Relaxed structures from a DFT study of V at the coincidence interface of Cu(111) with Ti-terminated TiN(111)

They can include metastable forms and reference structures, such as a clean host or a free molecule. Learned potentials proposed many of the starting structures, and made any amorphous part.

A slab (Cu83N27Ti36V, net moment 8.4 μB), relaxed in r2SCAN with the first 30 atoms held:
147
Lattice="7.5849 4.3791 0 -7.5849 4.3791 0 0 0 34.93" pbc="T T F"
N -1.696 2.94 12.618
N 3.361 2.94 12.618
N 0.833 7.319 12.618
N 0.833 1.48 12.66
N -4.224 4.399 12.66
N 0.833 4.399 12.66
N 5.889 4.399 12.66
N -1.696 5.859 12.66
N 3.361 5.859 12.66
Ti -2.523 1.507 13.802
Ti 2.534 1.507 13.802
Ti -0.041 2.94 13.802
Ti 5.015 2.94 13.802
Ti -2.523 4.372 13.802
Ti 2.534 4.372 13.802
Ti 0.006 5.886 13.802
Ti 2.487 7.319 13.802
Ti 0.006 8.751 13.802
Cu -1.696 2.94 16.009
Cu 3.361 2.94 16.009
Cu 0.833 7.319 16.009
Cu -0.502 0.866 16.082
Cu -4.089 2.943 16.082
Cu 0.968 2.943 16.082
Cu -5.553 5.011 16.082
Cu -0.496 5.011 16.082
Cu 4.561 5.011 16.082
Cu -3.03 5.244 16.082
Cu 2.026 5.245 16.082
Cu -1.56 7.322 16.082
Ti -0.01 0.02 6.502
Ti -2.538 1.48 6.501
Ti 2.518 1.48 6.501
Ti -5.067 2.94 6.501
Ti -0.01 2.939 6.501
Ti 5.046 2.94 6.501
Ti -2.538 4.399 6.502
Ti 2.518 4.399 6.501
Ti -0.01 5.859 6.501
N -0.853 1.48 7.655
N -3.381 2.94 7.655
N 1.676 2.94 7.655
N -5.909 4.399 7.655
N -0.853 4.399 7.655
N 4.204 4.399 7.655
N -3.381 5.859 7.655
N 1.676 5.859 7.655
N -0.853 7.319 7.655
Ti 0.833 1.48 8.877
Ti -1.695 2.939 8.88
Ti 3.361 2.939 8.88
Ti -4.224 4.399 8.876
Ti 0.833 4.399 8.876
Ti 5.889 4.399 8.876
Ti -1.695 5.859 8.877
Ti 3.361 5.859 8.877
Ti 0.833 7.318 8.88
N -0.01 0.02 10.149
N -2.538 1.48 10.149
N 2.519 1.48 10.149
N -5.067 2.94 10.149
N -0.011 2.94 10.149
N 5.046 2.94 10.149
N -2.538 4.399 10.149
N 2.518 4.399 10.149
N -0.01 5.86 10.149
Ti -0.851 1.476 11.424
Ti -3.386 2.94 11.424
Ti 1.671 2.94 11.424
Ti -5.907 4.404 11.424
Ti -0.851 4.404 11.424
Ti 4.206 4.404 11.424
Ti -3.379 5.855 11.424
Ti 1.678 5.855 11.424
Ti -0.858 7.319 11.424
Cu -2.935 2.19 18.153
Cu -0.421 2.24 18.154
Cu 2.12 2.19 18.153
Cu -6.779 4.393 18.155
Cu -4.221 4.4 18.158
Cu -1.723 4.392 18.155
Cu 0.835 4.401 18.158
Cu 3.333 4.392 18.154
Cu 5.891 4.401 18.158
Cu -2.949 6.619 18.154
Cu -0.408 6.567 18.153
Cu 2.107 6.619 18.154
Cu -1.688 1.482 20.222
Cu 0.835 1.48 20.214
Cu -5.488 3.675 20.223
Cu -2.961 3.666 20.223
Cu -0.432 3.675 20.219
Cu 2.095 3.666 20.222
Cu 4.625 3.675 20.223
Cu -4.22 5.863 20.218
Cu -1.693 5.859 20.214
Cu 0.84 5.86 20.222
Cu 3.367 5.861 20.212
Cu -0.434 8.041 20.219
Cu -0.427 0.745 22.279
Cu -4.218 2.942 22.288
Cu -1.692 2.942 22.284
Cu 0.834 2.941 22.284
Cu 3.361 2.944 22.287
Cu -5.488 5.134 22.287
Cu -2.961 5.135 22.279
Cu -0.429 5.131 22.283
Cu 2.107 5.134 22.278
Cu 4.631 5.134 22.287
Cu -1.693 7.316 22.287
Cu 0.836 7.317 22.287
Cu -0.427 2.203 24.346
Cu -6.75 4.394 24.349
Cu -4.225 4.407 24.348
Cu -1.699 4.406 24.346
Cu 0.846 4.407 24.345
Cu 3.371 4.407 24.349
Cu 5.896 4.394 24.348
Cu -2.963 6.593 24.349
Cu 2.109 6.593 24.35
Cu -2.947 2.217 24.36
Cu 2.093 2.217 24.358
Cu -0.427 6.582 24.358
Cu -1.707 1.46 26.422
Cu 0.857 1.46 26.419
Cu -5.481 3.673 26.407
Cu -2.983 3.669 26.422
Cu 2.132 3.67 26.421
Cu 4.632 3.673 26.407
Cu -4.217 5.862 26.414
Cu -1.701 5.889 26.42
Cu 0.851 5.889 26.421
Cu 3.366 5.861 26.414
Cu -0.425 8.053 26.413
V -0.426 3.672 26.497
Cu -0.425 0.763 28.453
Cu -4.234 2.931 28.463
Cu -1.71 2.932 28.537
Cu 0.858 2.931 28.535
Cu 3.383 2.932 28.462
Cu -5.464 5.125 28.461
Cu -2.946 5.128 28.453
Cu 2.095 5.128 28.455
Cu 4.613 5.124 28.463
Cu -0.426 5.155 28.535
Cu -1.687 7.341 28.461
Cu 0.837 7.342 28.462

A slab (Cu84N27Ti36V, net moment 4.5 μB), relaxed in r2SCAN with the first 30 atoms held:
148
Lattice="7.5849 4.3791 0 -7.5849 4.3791 0 0 0 34.93" pbc="T T F"
N -1.696 2.94 12.618
N 3.361 2.94 12.618
N 0.833 7.319 12.618
N 0.833 1.48 12.66
N -4.224 4.399 12.66
N 0.833 4.399 12.66
N 5.889 4.399 12.66
N -1.696 5.859 12.66
N 3.361 5.859 12.66
Ti -2.523 1.507 13.802
Ti 2.534 1.507 13.802
Ti -0.041 2.94 13.802
Ti 5.015 2.94 13.802
Ti -2.523 4.372 13.802
Ti 2.534 4.372 13.802
Ti 0.006 5.886 13.802
Ti 2.487 7.319 13.802
Ti 0.006 8.751 13.802
Cu -1.696 2.94 16.009
Cu 3.361 2.94 16.009
Cu 0.833 7.319 16.009
Cu -0.502 0.866 16.082
Cu -4.089 2.943 16.082
Cu 0.968 2.943 16.082
Cu -5.553 5.011 16.082
Cu -0.496 5.011 16.082
Cu 4.561 5.011 16.082
Cu -3.03 5.244 16.082
Cu 2.026 5.245 16.082
Cu -1.56 7.322 16.082
V -1.698 2.935 4.493
Ti -0.021 0.039 6.478
Ti -2.515 1.519 6.519
Ti 2.518 1.479 6.496
Ti -5.044 2.939 6.478
Ti -0.056 2.939 6.518
Ti 5.048 2.94 6.496
Ti -2.516 4.359 6.519
Ti 2.518 4.401 6.496
Ti -0.021 5.839 6.478
N 1.687 2.939 7.644
N -5.912 4.394 7.636
N 4.198 4.389 7.644
N -3.387 5.869 7.644
N 1.673 5.863 7.636
N -0.847 7.318 7.636
N -0.85 1.475 7.686
N -3.387 2.939 7.686
N -0.85 4.404 7.686
Ti 0.843 1.479 8.872
Ti -1.695 2.939 8.923
Ti 3.361 2.939 8.875
Ti -4.229 4.407 8.872
Ti 0.842 4.399 8.872
Ti 5.885 4.39 8.872
Ti -1.7 5.867 8.873
Ti 3.356 5.851 8.873
Ti 0.833 7.319 8.863
N -0.009 0.019 10.144
N -5.068 2.94 10.144
N -0.009 5.86 10.144
N -2.541 1.476 10.156
N 2.519 1.48 10.151
N -0.005 2.94 10.156
N 5.046 2.94 10.151
N -2.541 4.403 10.156
N 2.519 4.398 10.151
Ti -0.85 1.474 11.426
Ti -3.388 2.94 11.426
Ti 1.669 2.94 11.422
Ti -5.908 4.402 11.421
Ti -0.849 4.406 11.426
Ti 4.207 4.405 11.422
Ti -3.378 5.854 11.422
Ti 1.677 5.856 11.421
Ti -0.856 7.319 11.421
Cu -2.936 2.19 18.154
Cu -0.421 2.24 18.154
Cu 2.12 2.19 18.154
Cu -6.779 4.393 18.155
Cu -4.222 4.401 18.158
Cu -1.722 4.393 18.155
Cu 0.835 4.401 18.158
Cu 3.334 4.393 18.154
Cu 5.891 4.401 18.158
Cu -2.949 6.62 18.154
Cu -0.408 6.569 18.154
Cu 2.107 6.62 18.155
Cu -1.688 1.482 20.222
Cu 0.836 1.48 20.215
Cu -5.488 3.675 20.222
Cu -2.961 3.666 20.223
Cu -0.431 3.675 20.222
Cu 2.095 3.667 20.223
Cu 4.625 3.675 20.222
Cu -4.216 5.861 20.222
Cu -1.693 5.859 20.215
Cu 0.84 5.861 20.222
Cu 3.364 5.859 20.215
Cu -0.433 8.046 20.223
Cu -0.429 0.751 22.286
Cu -4.223 2.94 22.286
Cu -1.694 2.941 22.286
Cu 0.834 2.94 22.286
Cu 3.363 2.941 22.286
Cu -5.486 5.131 22.285
Cu -2.957 5.13 22.286
Cu -0.43 5.131 22.285
Cu 2.1 5.13 22.286
Cu 4.627 5.131 22.285
Cu -1.695 7.319 22.286
Cu 0.834 7.32 22.286
Cu -2.956 2.213 24.352
Cu -0.427 2.212 24.352
Cu 2.101 2.213 24.352
Cu -6.748 4.402 24.352
Cu -4.22 4.402 24.351
Cu -1.691 4.402 24.352
Cu 0.837 4.402 24.351
Cu 3.365 4.402 24.352
Cu 5.893 4.402 24.351
Cu -2.955 6.591 24.352
Cu -0.427 6.592 24.352
Cu 2.101 6.591 24.352
Cu -1.688 1.485 26.411
Cu 0.84 1.484 26.41
Cu -5.481 3.674 26.411
Cu -2.953 3.674 26.411
Cu -0.424 3.674 26.411
Cu 2.104 3.674 26.411
Cu 4.632 3.674 26.411
Cu -4.217 5.864 26.411
Cu -1.688 5.863 26.41
Cu 0.84 5.864 26.411
Cu 3.369 5.863 26.41
Cu -0.425 8.053 26.411
Cu -0.425 0.755 28.452
Cu -4.217 2.944 28.452
Cu -1.689 2.944 28.453
Cu 0.839 2.944 28.452
Cu 3.368 2.944 28.453
Cu -5.481 5.133 28.453
Cu -2.953 5.134 28.452
Cu -0.425 5.133 28.452
Cu 2.104 5.134 28.452
Cu 4.632 5.133 28.453
Cu -1.689 7.323 28.452
Cu 0.839 7.323 28.453

A slab (Cu83N27Ti36V, net moment 8.6 μB), relaxed in r2SCAN with the first 30 atoms held:
147
Lattice="7.5849 4.3791 0 -7.5849 4.3791 0 0 0 34.93" pbc="T T F"
N -1.696 2.94 12.618
N 3.361 2.94 12.618
N 0.833 7.319 12.618
N 0.833 1.48 12.66
N -4.224 4.399 12.66
N 0.833 4.399 12.66
N 5.889 4.399 12.66
N -1.696 5.859 12.66
N 3.361 5.859 12.66
Ti -2.523 1.507 13.802
Ti 2.534 1.507 13.802
Ti -0.041 2.94 13.802
Ti 5.015 2.94 13.802
Ti -2.523 4.372 13.802
Ti 2.534 4.372 13.802
Ti 0.006 5.886 13.802
Ti 2.487 7.319 13.802
Ti 0.006 8.751 13.802
Cu -1.696 2.94 16.009
Cu 3.361 2.94 16.009
Cu 0.833 7.319 16.009
Cu -0.502 0.866 16.082
Cu -4.089 2.943 16.082
Cu 0.968 2.943 16.082
Cu -5.553 5.011 16.082
Cu -0.496 5.011 16.082
Cu 4.561 5.011 16.082
Cu -3.03 5.244 16.082
Cu 2.026 5.245 16.082
Cu -1.56 7.322 16.082
Ti -0.01 0.02 6.502
Ti -2.539 1.481 6.502
Ti 2.518 1.481 6.502
Ti -5.067 2.94 6.501
Ti -0.01 2.94 6.502
Ti 5.046 2.94 6.502
Ti -2.538 4.4 6.502
Ti 2.518 4.399 6.502
Ti -0.01 5.859 6.502
N -0.853 1.48 7.655
N -3.381 2.94 7.655
N 1.675 2.94 7.655
N -5.91 4.4 7.655
N -0.853 4.399 7.655
N 4.204 4.399 7.655
N -3.381 5.86 7.655
N 1.676 5.859 7.655
N -0.853 7.319 7.655
Ti 0.833 1.48 8.877
Ti -1.696 2.94 8.88
Ti 3.361 2.94 8.881
Ti -4.224 4.4 8.876
Ti 0.833 4.399 8.876
Ti 5.889 4.399 8.876
Ti -1.696 5.859 8.877
Ti 3.361 5.859 8.877
Ti 0.833 7.319 8.88
N -0.01 0.02 10.149
N -2.538 1.481 10.149
N 2.519 1.481 10.149
N -5.067 2.94 10.149
N -0.011 2.94 10.149
N 5.046 2.94 10.149
N -2.538 4.399 10.149
N 2.518 4.399 10.149
N -0.01 5.86 10.149
Ti -0.851 1.476 11.424
Ti -3.386 2.94 11.424
Ti 1.67 2.94 11.424
Ti -5.907 4.404 11.424
Ti -0.851 4.404 11.424
Ti 4.206 4.404 11.424
Ti -3.379 5.855 11.424
Ti 1.678 5.855 11.424
Ti -0.858 7.319 11.424
Cu -2.937 2.188 18.154
Cu -0.421 2.24 18.154
Cu 2.12 2.189 18.154
Cu -6.78 4.392 18.155
Cu -4.222 4.4 18.158
Cu -1.723 4.392 18.154
Cu 0.834 4.4 18.158
Cu 3.333 4.391 18.154
Cu 5.89 4.4 18.159
Cu -2.949 6.618 18.154
Cu -0.408 6.569 18.154
Cu 2.106 6.619 18.155
Cu -1.688 1.481 20.222
Cu 0.835 1.48 20.215
Cu -5.488 3.676 20.223
Cu -2.961 3.665 20.223
Cu -0.431 3.674 20.222
Cu 2.094 3.665 20.222
Cu 4.624 3.674 20.222
Cu -4.217 5.861 20.222
Cu -1.692 5.858 20.215
Cu 0.84 5.86 20.221
Cu 3.363 5.858 20.215
Cu -0.434 8.046 20.223
Cu -0.428 0.752 22.286
Cu -4.223 2.939 22.286
Cu -1.693 2.941 22.286
Cu 0.834 2.939 22.287
Cu 3.361 2.941 22.286
Cu -5.487 5.131 22.285
Cu -2.958 5.13 22.283
Cu -0.43 5.13 22.286
Cu 2.099 5.129 22.287
Cu 4.628 5.132 22.283
Cu -1.695 7.318 22.286
Cu 0.834 7.318 22.282
Cu -4.224 4.404 24.35
Cu 5.896 4.404 24.349
Cu -2.953 2.213 24.35
Cu -0.428 2.211 24.352
Cu 2.099 2.212 24.353
Cu -6.748 4.398 24.35
Cu -1.695 4.402 24.351
Cu 0.835 4.4 24.352
Cu 3.367 4.402 24.35
Cu -2.961 6.592 24.351
Cu -0.428 6.586 24.351
Cu 2.1 6.585 24.351
Cu -1.682 1.488 26.416
Cu 0.838 1.485 26.422
Cu -5.487 3.663 26.406
Cu -2.962 3.679 26.406
Cu -0.424 3.67 26.423
Cu 2.1 3.671 26.422
Cu 4.637 3.678 26.406
Cu -4.228 5.867 26.415
Cu -1.699 5.862 26.405
Cu 0.837 5.852 26.416
Cu 3.375 5.864 26.406
Cu -0.425 8.042 26.406
Cu -0.449 0.715 28.462
Cu -4.221 2.942 28.455
Cu -1.735 2.943 28.462
Cu 3.407 2.944 28.463
Cu -5.464 5.094 28.462
Cu -2.957 5.133 28.461
Cu 4.63 5.132 28.462
Cu -0.45 5.167 28.463
Cu 2.123 5.167 28.462
Cu -1.692 7.32 28.455
Cu 0.836 7.32 28.462
V 0.835 2.941 28.628

A slab (Cu84N27Ti36V, net moment 4.7 μB), relaxed in r2SCAN with the first 30 atoms held:
148
Lattice="7.5849 4.3791 0 -7.5849 4.3791 0 0 0 34.93" pbc="T T F"
N -1.696 2.94 12.618
N 3.361 2.94 12.618
N 0.833 7.319 12.618
N 0.833 1.48 12.66
N -4.224 4.399 12.66
N 0.833 4.399 12.66
N 5.889 4.399 12.66
N -1.696 5.859 12.66
N 3.361 5.859 12.66
Ti -2.523 1.507 13.802
Ti 2.534 1.507 13.802
Ti -0.041 2.94 13.802
Ti 5.015 2.94 13.802
Ti -2.523 4.372 13.802
Ti 2.534 4.372 13.802
Ti 0.006 5.886 13.802
Ti 2.487 7.319 13.802
Ti 0.006 8.751 13.802
Cu -1.696 2.94 16.009
Cu 3.361 2.94 16.009
Cu 0.833 7.319 16.009
Cu -0.502 0.866 16.082
Cu -4.089 2.943 16.082
Cu 0.968 2.943 16.082
Cu -5.553 5.011 16.082
Cu -0.496 5.011 16.082
Cu 4.561 5.011 16.082
Cu -3.03 5.244 16.082
Cu 2.026 5.245 16.082
Cu -1.56 7.322 16.082
Ti -4.548 3.833 4.539
Ti -2.567 1.51 6.486
Ti -0.012 2.937 6.485
Ti 5.04 2.928 6.475
Ti -7.553 4.388 6.486
Ti -2.595 4.371 6.504
Ti 2.523 4.426 6.487
Ti -5.062 5.796 6.504
Ti 0.012 5.877 6.487
V -5.044 2.977 6.673
N -0.856 1.474 7.626
N 1.674 2.949 7.627
N -0.843 4.402 7.627
N 4.207 4.398 7.637
N -0.855 7.321 7.637
N -3.367 2.935 7.707
N -5.92 4.408 7.706
N 1.668 5.845 7.657
N -3.381 5.858 7.655
Ti 0.829 1.489 8.872
Ti -1.685 2.94 8.876
Ti 3.357 2.943 8.867
Ti -4.221 4.404 8.919
Ti 0.833 4.399 8.866
Ti 5.89 4.399 8.858
Ti 3.36 5.847 8.885
Ti -1.69 5.857 8.863
Ti 0.823 7.312 8.889
N -0.012 0.022 10.147
N -2.535 1.479 10.147
N -0.01 2.94 10.147
N 5.046 2.939 10.139
N 2.517 4.395 10.149
N -0.012 5.857 10.149
N 2.516 1.486 10.155
N -5.069 2.936 10.161
N -2.532 4.4 10.155
Ti -0.852 1.474 11.423
Ti -3.384 2.939 11.427
Ti 1.672 2.939 11.421
Ti -5.909 4.405 11.427
Ti -0.851 4.404 11.421
Ti 4.208 4.401 11.421
Ti -3.377 5.858 11.426
Ti 1.678 5.855 11.424
Ti -0.86 7.319 11.421
Cu -2.936 2.19 18.154
Cu -0.421 2.241 18.154
Cu 2.12 2.19 18.154
Cu -6.779 4.393 18.155
Cu -4.222 4.401 18.158
Cu -1.722 4.393 18.155
Cu 0.835 4.401 18.159
Cu 3.334 4.393 18.154
Cu 5.891 4.401 18.158
Cu -2.949 6.62 18.154
Cu -0.408 6.569 18.154
Cu 2.107 6.62 18.154
Cu -1.688 1.482 20.222
Cu 0.836 1.48 20.215
Cu -5.488 3.675 20.222
Cu -2.961 3.667 20.223
Cu -0.431 3.675 20.222
Cu 2.095 3.667 20.223
Cu 4.625 3.675 20.222
Cu -4.216 5.861 20.222
Cu -1.693 5.859 20.215
Cu 0.841 5.861 20.222
Cu 3.364 5.859 20.215
Cu -0.433 8.046 20.223
Cu -0.429 0.751 22.286
Cu -4.223 2.94 22.286
Cu -1.694 2.941 22.286
Cu 0.834 2.94 22.286
Cu 3.363 2.941 22.286
Cu -5.486 5.132 22.285
Cu -2.957 5.13 22.286
Cu -0.43 5.132 22.285
Cu 2.1 5.13 22.286
Cu 4.627 5.131 22.285
Cu -1.694 7.319 22.286
Cu 0.834 7.32 22.286
Cu -2.956 2.213 24.352
Cu -0.427 2.212 24.352
Cu 2.101 2.213 24.352
Cu -6.748 4.402 24.352
Cu -4.22 4.402 24.351
Cu -1.691 4.402 24.352
Cu 0.837 4.402 24.351
Cu 3.365 4.402 24.352
Cu 5.893 4.402 24.351
Cu -2.955 6.591 24.352
Cu -0.427 6.592 24.352
Cu 2.101 6.591 24.352
Cu -1.688 1.485 26.411
Cu 0.84 1.484 26.41
Cu -5.481 3.674 26.411
Cu -2.953 3.674 26.411
Cu -0.424 3.674 26.411
Cu 2.104 3.675 26.411
Cu 4.632 3.674 26.411
Cu -4.217 5.864 26.411
Cu -1.688 5.863 26.41
Cu 0.84 5.864 26.411
Cu 3.369 5.863 26.41
Cu -0.424 8.054 26.411
Cu -0.425 0.755 28.452
Cu -4.217 2.944 28.452
Cu -1.689 2.944 28.453
Cu 0.839 2.944 28.452
Cu 3.368 2.944 28.453
Cu -5.481 5.134 28.452
Cu -2.953 5.134 28.452
Cu -0.425 5.134 28.452
Cu 2.104 5.134 28.452
Cu 4.632 5.134 28.453
Cu -1.689 7.323 28.452
Cu 0.84 7.323 28.453

A slab (Cu84N27Ti36V, net moment 0.6 μB), relaxed in r2SCAN with the first 30 atoms held:
148
Lattice="7.5849 4.3791 0 -7.5849 4.3791 0 0 0 34.93" pbc="T T F"
N -1.696 2.94 12.618
N 3.361 2.94 12.618
N 0.833 7.319 12.618
N 0.833 1.48 12.66
N -4.224 4.399 12.66
N 0.833 4.399 12.66
N 5.889 4.399 12.66
N -1.696 5.859 12.66
N 3.361 5.859 12.66
Ti -2.523 1.507 13.802
Ti 2.534 1.507 13.802
Ti -0.041 2.94 13.802
Ti 5.015 2.94 13.802
Ti -2.523 4.372 13.802
Ti 2.534 4.372 13.802
Ti 0.006 5.886 13.802
Ti 2.487 7.319 13.802
Ti 0.006 8.751 13.802
Cu -1.696 2.94 16.009
Cu 3.361 2.94 16.009
Cu 0.833 7.319 16.009
Cu -0.502 0.866 16.082
Cu -4.089 2.943 16.082
Cu 0.968 2.943 16.082
Cu -5.553 5.011 16.082
Cu -0.496 5.011 16.082
Cu 4.561 5.011 16.082
Cu -3.03 5.244 16.082
Cu 2.026 5.245 16.082
Cu -1.56 7.322 16.082
V -1.695 2.939 4.48
Ti -0.022 0.042 6.473
Ti -2.517 1.515 6.521
Ti 2.518 1.479 6.493
Ti -5.041 2.939 6.473
Ti -0.051 2.939 6.521
Ti 5.048 2.939 6.493
Ti -2.517 4.363 6.521
Ti 2.518 4.4 6.493
Ti -0.022 5.837 6.473
N 1.687 2.939 7.645
N -5.911 4.395 7.633
N 4.198 4.389 7.645
N -3.386 5.868 7.645
N 1.674 5.862 7.633
N -0.848 7.318 7.633
N -0.85 1.475 7.685
N -3.386 2.939 7.685
N -0.85 4.403 7.685
Ti 0.841 1.478 8.874
Ti -1.695 2.939 8.921
Ti 3.361 2.939 8.874
Ti -4.229 4.405 8.874
Ti 0.841 4.4 8.874
Ti 5.887 4.391 8.874
Ti -1.698 5.866 8.874
Ti 3.356 5.852 8.874
Ti 0.833 7.318 8.86
N -0.009 0.018 10.143
N -5.069 2.939 10.143
N -0.009 5.861 10.143
N -2.54 1.476 10.155
N 2.519 1.481 10.15
N -0.005 2.939 10.155
N 5.045 2.939 10.15
N -2.541 4.403 10.155
N 2.519 4.398 10.15
Ti -0.85 1.474 11.427
Ti -3.388 2.94 11.426
Ti 1.67 2.94 11.422
Ti -5.908 4.402 11.42
Ti -0.849 4.406 11.426
Ti 4.207 4.404 11.422
Ti -3.378 5.854 11.423
Ti 1.677 5.856 11.421
Ti -0.856 7.319 11.421
Cu -2.936 2.19 18.154
Cu -0.421 2.241 18.154
Cu 2.12 2.19 18.154
Cu -6.779 4.393 18.155
Cu -4.222 4.401 18.158
Cu -1.723 4.393 18.155
Cu 0.835 4.401 18.158
Cu 3.334 4.393 18.154
Cu 5.891 4.401 18.158
Cu -2.949 6.62 18.154
Cu -0.408 6.569 18.154
Cu 2.107 6.62 18.154
Cu -1.688 1.482 20.222
Cu 0.836 1.48 20.215
Cu -5.488 3.675 20.222
Cu -2.961 3.667 20.222
Cu -0.431 3.675 20.222
Cu 2.095 3.667 20.223
Cu 4.625 3.675 20.222
Cu -4.216 5.861 20.222
Cu -1.693 5.859 20.215
Cu 0.84 5.861 20.222
Cu 3.364 5.859 20.215
Cu -0.433 8.046 20.223
Cu -0.429 0.751 22.286
Cu -4.223 2.94 22.286
Cu -1.694 2.941 22.285
Cu 0.834 2.94 22.286
Cu 3.363 2.941 22.285
Cu -5.486 5.131 22.285
Cu -2.957 5.13 22.286
Cu -0.43 5.131 22.285
Cu 2.1 5.13 22.286
Cu 4.627 5.131 22.285
Cu -1.695 7.319 22.286
Cu 0.834 7.32 22.285
Cu -2.955 2.213 24.351
Cu -0.427 2.212 24.352
Cu 2.101 2.213 24.351
Cu -6.748 4.402 24.351
Cu -4.22 4.402 24.351
Cu -1.691 4.402 24.351
Cu 0.837 4.402 24.351
Cu 3.365 4.402 24.351
Cu 5.893 4.402 24.351
Cu -2.955 6.591 24.352
Cu -0.427 6.592 24.351
Cu 2.101 6.591 24.352
Cu -1.688 1.485 26.411
Cu 0.84 1.484 26.41
Cu -5.481 3.674 26.411
Cu -2.953 3.674 26.41
Cu -0.424 3.674 26.411
Cu 2.104 3.674 26.41
Cu 4.633 3.674 26.411
Cu -4.217 5.864 26.411
Cu -1.688 5.863 26.41
Cu 0.84 5.864 26.411
Cu 3.369 5.863 26.41
Cu -0.424 8.053 26.41
Cu -0.424 0.755 28.452
Cu -4.217 2.944 28.452
Cu -1.689 2.944 28.453
Cu 0.839 2.944 28.452
Cu 3.368 2.944 28.453
Cu -5.481 5.134 28.452
Cu -2.953 5.134 28.452
Cu -0.424 5.134 28.452
Cu 2.104 5.134 28.452
Cu 4.632 5.133 28.452
Cu -1.689 7.323 28.452
Cu 0.84 7.323 28.453
